free pair of neutral gallium and molybdenum atoms, lowest state identified, spin-unrestricted SCF by scalar-relativistic r2SCAN → expectation value of S² at a separation of 0.7 Å 0.76, expectation value of S² at a separation of 0.8 Å 0.76, expectation value of S² at a separation of 0.9 Å 0.75, expectation value of S² at a separation of 1 Å 0.75, expectation value of S² at a separation of 1.1 Å 0.76, expectation value of S² at a separation of 1.2 Å 0.76
an isolated pair of neutral Mg and Au atoms, lowest electronic state found, spin-unrestricted by scalar-relativistic r2SCAN → expectation value of S² at a separation of 1.2 Å 0.76, expectation value of S² at a separation of 1.3 Å 0.76, expectation value of S² at a separation of 1.4 Å 0.76, expectation value of S² at a separation of 1.5 Å 0.76, expectation value of S² at a separation of 1.6 Å 0.76, expectation value of S² at a separation of 1.8 Å 0.76
an isolated pair of neutral V and Re atoms, lowest electronic state found, spin-unrestricted by scalar-relativistic r2SCAN → expectation value of S² at a separation of 0.3 Å 2.01, expectation value of S² at a separation of 0.35 Å 6.01, expectation value of S² at a separation of 0.4 Å 2.01, expectation value of S² at a separation of 0.45 Å 2.01, expectation value of S² at a separation of 0.5 Å 2.01, expectation value of S² at a separation of 0.6 Å 2.01
free pair of neutral lithium and calcium atoms, lowest state identified, spin-unrestricted SCF by scalar-relativistic r2SCAN → expectation value of S² at a separation of 0.07 Å 8.75, expectation value of S² at a separation of 0.1 Å 8.75, expectation value of S² at a separation of 0.125 Å 3.75, expectation value of S² at a separation of 0.15 Å 3.75, expectation value of S² at a separation of 0.2 Å 3.75, expectation value of S² at a separation of 0.25 Å 3.75